Computed values

| crystal | case | theory | remark | result |
|---|---|---|---|---|
| lutetium-doped Ga0.75Sc0.25N, rocksalt phase, doping level 8.33% of cation sites | fully relaxed, single Ga32Sc12Lu4N48 SQS | r²SCAN+rVV10 | - | mean Bader charge of Ga 1.69 e; mean Bader charge of Sc 1.92 e; mean Bader charge of Lu 1.97 e; mean Bader charge of N -1.77 e |
| bare rutile-phase TiO2(110) slab | etch step F2(g) → F (on 1 O) + F (on 1 Ti) (F2 breaking its F-F bond), A = 1.15 nm² per surface cell | r²SCAN+rVV10 | sensitive to the slab's thickness | F-F distance at the transition state (a bond that the reaction breaks) 1.45 Å; lower bound on the transition state's imaginary frequency 93 cm-1 |
| gas-phase dissociation TiCp2Cl2⁻ → TiCp2Cl + Cl⁻ | - | ωB97M-V//ωB97X-D3(BJ) | not checked against measurements | dissociation energy at 0 K 1.47 eV |
| gas-phase reaction Si2H6 → SiH3SiH2 + H | - | a collision-limit estimate on ωB97M(2)//PBE0-D3(BJ) with Lindemann falloff | not checked against measurements | log10 of an upper bound on the rate constant in s⁻¹ (300 °C, in 100 Pa of N2) -16.5 |
| Ga2O3 in the amorphous state | O atom (bonded to 4 Ga; to 3 Ga without the defect; 2.88 Å from the defect) at an O vacancy (charge +2; the missing O was bonded to 3 Ga; nearest metals Ga at 2.3 Å, Ga at 2.4 Å, Ga at 2.7 Å, Ga at 3.0 Å and Ga at 3.3 Å) | r2SCAN meta-GGA | such values missed their lab check; a learned potential made the glass; the sign means little, as η is near 1 | quadrupole coupling C_Q of ¹⁷O 2.20 MHz; field-gradient asymmetry η 0.99 |
| bare C54-TiSi2(001) | reaction Ru(tmm)(CO)3 → Ru(tmm)(CO)2* + CO* (Ru(tmm)(CO)3 = tricarbonyl(trimethylenemethane)ruthenium) at a full inhibitor layer of 3-hexyne (bound by hexyne → C6H9* + H*; 2.6 per nm²), 1.57 nm² cell | r²SCAN+rVV10 | not checked against measurements; the slab has a lower form | reaction energy (from the separated reactants to the adsorbed products) 0.19 eV |
| Hf0.5Zr0.5O2 in the antipolar Pbca phase with Ge substituting on 6.25% of cation sites and uncompensated V_O on 1.56% of O sites | fully relaxed, single Hf15Zr15Ge2O63 SQS | r²SCAN+rVV10 | - | effective coordination number of O 3.3; mean bond length of O 2.123 Å |
| amorphous In-Zn oxide (In:Zn = 1:1) | In atom (with a share of the trapped electrons; neighbours O at 2.10, 2.20, 2.27 and 2.43 Å; nearest metal Zn at 2.65 Å; 2.84 Å from the defect) at interstitial H (charge -1; as a hydroxyl; nearest metals Zn at 2.3 Å, In at 2.5 Å, In at 2.6 Å, In at 2.8 Å and In at 2.8 Å) | r2SCAN meta-GGA | such values missed their lab check, which had only other elements; a learned potential made the glass; metals trap two of the electrons, and in HSE06 such forms are almost never as stable as charge +1; includes a lasting rearrangement of the glass | quadrupole coupling C_Q of ¹¹⁵In -361 MHz; field-gradient asymmetry η 0.40 |